strontium hexafluoroplumbate in Fm-3m, #225 / HSE06 / calculated lowest direct bandgap 6.184 eV
YAgO2 in P63/mmc, at 8 GPa / mBJ / calculated lowest direct bandgap 3.968 eV